LDA run on an α-In2Se3-type monolayer of In2Se3, at -2% biaxial strain, in a form with sixfold metals and the middle anion centred (AbCaB), on the polar form's lattice (remark: not checked against measurements) finished: total-energy difference E − E(polar) = -28.09 meV per 5-atom cell